KLiSnS2 in C2/m, at 1 GPa by hybrid DFT (HSE06) => lowest optical phonon at the zone centre (negative if imaginary) 32.75 cm⁻¹
Fr₄BiAsP₄ in Fmm2, no. 42 by PET-MAD-S 1.6 (machine-learned potential) => highest zone-centre vibration of the computed cell 493.9 cm⁻¹